TiPt2Se5Te (space group Cm, monoclinic) / r²SCAN+D3(BJ) / avg. NN distance at the Ti site (8 neighbors) 2.776 Å